DFT results

Compound & Space group & Theory & Direction-averaged plasma frequency [eV] \\
\hline
Ta$_{2}$Co$_{2}$AlGe & P$\bar{4}$m2, #115 & r2SCAN, from the Fermi surface & 2.77 \\